Simulation summary

Formula; System; Theory; Remark; net Bader charge of the reacting Si atom at the TS [e]; net Bader charge of the reacting O atom at the TS [e]; net Bader charge of the reacting N atom at the TS [e]; net Bader charge of the reacting H atom at the TS [e]
amorphous SiO2 with 4.1 OH per 100 Å² of surface; "reaction toluidine → C7H8N* + H* (by N-H scission, opening one of the surface's Si-O bonds; toluidine = p-toluidine), 1.45 nm² cell"; r2SCAN+rVV10; "one patch of a glass that a learned potential made; the slab has a lower form"; 3.31; -1.54; -1.46; 0.59